Computed values

Q: What does HSE06 give for C14H22CoN4O10 in P-1, triclinic?
A: The calculated energy gap is 4.43 eV.

Q: What does r2SCAN+U give for O4 Ta1 V1 in Cmmm, orthorhombic?
A: The band-gap shift per unit pressure is -20.0 meV/GPa, the calculated band gap volume deformation potential is 4.40 eV, the calculated change in the smallest direct energy gap per unit volumetric strain is 1.64 eV, the d ln μ/d ln V of the magnetic moment μ is 0.24 and the bulk modulus is 220 GPa.

Task: estimate the r2SCAN result for Y2NiRh4B4 in Fmmm.
Answer: L* (CIELAB colour) 77, a* coordinate in CIELAB color space -1, b* 10 and C* value in CIELAB color space 10

Q: What does r2SCAN give for Ca1 In12 La3 in P4/mmm, tetragonal?
A: The free-carrier plasma frequency is 5.28 eV, the Fermi-surface rms average of v_F is 7.27 ×10⁵ m/s, the resistivity–mean free path product (ρλ) is 14.0 ×10⁻¹⁶ Ω m², the lowest Drude plasma frequency is 5.06 eV, the maximum plasma energy ħω_p is 5.38 eV and the figure of merit ρλ along the optimal transport axis is 13.5 ×10⁻¹⁶ Ω m².

Task: estimate the r2SCAN result for Sc2CO in C2/c.
Answer: L* (CIELAB colour) 64, a* coordinate in CIELAB color space -3, b* 4 and C* value in CIELAB color space 5

Task: estimate the r2SCAN+rVV10 shifted to the HSE06 gap result for AlOCl (aluminium oxychloride) in Pca21, orthorhombic.
Answer: refractive index at 589 nm for light polarized along a 1.61, refractive index at 589 nm for light polarized along b 1.69 and refractive index n in the crystallographic c direction at λ = 589 nm 1.62

Task: estimate the r2SCAN shifted to the HSE06 gap result for cubic sodium tetraselenophosphate.
Answer: optical absorption coefficient for vertical transitions at a wavelength of 589 nm 0.00 per μm and theoretical maximum power conversion efficiency of a 0.5 μm thick solar cell from direct absorption 3.1 %

Q: What does r2SCAN give for Bi1 Ga1 S6 Ti2 in P21/m, monoclinic?
A: The formation energy is -1.09 eV atom⁻¹.